Calculated properties

| Crystal | Symmetry | Functional | Bulk elastic modulus [GPa] |
|---|---|---|---|
| Pd$_4$W | I4/m | GGA-PBEsol | 245 |
| InFe$_5$Mn$_2$ | I4/mmm | GGA-PBEsol | 180 |
| Ir$_5$Ge | C2/m | PET-MAD-S 1.6 (machine-learned potential) | 264 |
| Zn$_2$HgCdTe$_4$ | Pm | Stillinger-Weber (force field) | 48 |